Relaxed structures from a DFT study of a free-standing 0.67 nm thick (0001) film of Re (P63/mmc); 3 atomic layers

They can include metastable forms, forms that only their symmetry keeps from distorting, and reference structures, such as a clean host or a free molecule. Many lattices were held, and may come from another functional.

A film (3 Re atoms), relaxed in PBEsol:
3
Lattice="2.7583 0 0 1.3791 2.3887 0 0 0 19.5" pbc="T T F"
Re 1.379 0.796 7.606
Re 2.758 1.592 9.75
Re 1.379 0.796 11.894

A film (3 Re atoms), relaxed in r2SCAN:
3
Lattice="2.7583 0 0 1.3791 2.3887 0 0 0 19.5" pbc="T T F"
Re 1.379 0.796 7.593
Re 2.758 1.592 9.75
Re 1.379 0.796 11.907
